Simulation summary

We ran rev-vdW-DF2 on a 2D form of tungsten ditelluride and found that its electron affinity is 3.79 eV. We ran DFT (PBE) on ordered Mg₀.₇₅Zn₀.₂₅Se (P4̄3m) (fixed ZnCd₃Se₄ cell) and found that its theoretical smallest valence-to-conduction band gap at the same k-point is 1.793 eV. We ran vdW-DF-cx on TiVSi₂ (Cmmm) (fixed HfTiSi₂ cell) (remark: doubtful) and found that its Fermi-surface average of vF is 2.742 10⁵ m/s. When ordered Na₀.₇₅Li₀.₂₅I (P4̄3m) is calculated with DFT (PBE), the bulk modulus is 12 GPa.